DFT results

Hf2ZrC2 (hafnium zirconium carbide) (space group R-3m); PBEsol; bulk modulus: 162 GPa
GaSeI (space group P21/m); SevenNet-0+D3(BJ) (machine-learned potential); bulk modulus: 15 GPa
Ga6As5N (space group P31m); SOGGA; bulk modulus: 82 GPa
ordered Sr0.2Ca0.8O (space group C2/m); rigid-ion Morse (force field); bulk modulus: 108 GPa
Al2Si2SO5 (space group Cm); SevenNet-0 (machine-learned potential); bulk modulus: 98 GPa
TiRhAs (titanium rhodium arsenide) (space group F-43m); PBEsol; bulk modulus: 173 GPa
IrNiGeSi (space group Pmc21); PBEsol; bulk modulus: 189 GPa
Mo3IrRhAl3 intermetallic (space group P3m1); PET-OMAD-S (machine-learned potential); bulk modulus: 200 GPa
Mg4ZnCd3Hg4 intermetallic (space group P-43m); PBEsol; bulk modulus: 49 GPa
TiPt2S2Se4 (space group P3m1); rVV10; bulk modulus: 47 GPa
Ti4Ta4CrMo intermetallic (space group P-1); PBEsol; bulk modulus: 171 GPa
Nb4Ta3Mo2 intermetallic (space group P-3m1); PBEsol; bulk modulus: 210 GPa
CdHg2Zn2S5 (cadmium mercury zinc sulfide) (space group I-4m2); Stillinger-Weber (force field); bulk modulus: 73 GPa
ordered TiSi0.5Ge0.5 (space group Amm2); PBEsol; bulk modulus: 146 GPa
CaGa3 (space group Pm-3m); PBEsol; bulk modulus: 51 GPa
BaRhAl2 intermetallic (space group R-3m); PBEsol; bulk modulus: 61 GPa
Sc2ZrMg intermetallic (space group Pmmm); PET-OMat-S (machine-learned potential); bulk modulus: 51 GPa
HgTl intermetallic (space group Pm-3m); PET-OMAD-S (machine-learned potential); bulk modulus: 32 GPa
In2Ga2N3Sb (space group Amm2); PBEsol; bulk modulus: 76 GPa
Ba2TlInSb2 (barium thallium indium antimonide) (space group Cm); r2SCAN; bulk modulus: 30 GPa
Sr2CdBi2 intermetallic (space group Cmc21); PET-MAD-S 1.6 (machine-learned potential); bulk modulus: 27 GPa
Sc4NS3 (space group Cmmm); PET-MAD-S 1.6 (machine-learned potential); bulk modulus: 110 GPa
FeGa2Al6 intermetallic (space group P-62m); PET-OMat-S (machine-learned potential); bulk modulus: 82 GPa
W6PtGa intermetallic (space group Pm-3); PBEsol; bulk modulus: 300 GPa
Zn3In3AsP2Te3 (space group Cm); HISS; bulk modulus: 61 GPa
K3AgTe (space group P63/m); PBEsol; bulk modulus: 16 GPa
NbOsAs (niobium osmium arsenide) (space group F-43m); HSE06; bulk modulus: 224 GPa
B2PBi (space group R3m); r2SCAN; bulk modulus: 113 GPa
Zr2Ti2GeSi (space group P4mm); HSE06; bulk modulus: 141 GPa
In3Ge2Bi2 (space group C2/m); PBEsol; bulk modulus: 39 GPa
ordered Sn0.5Si0.5O2 (space group Cmmm); PBEsol; bulk modulus: 242 GPa
SnCSi6 (space group Pmm2); GFN1-xTB (tight binding); bulk modulus: 93 GPa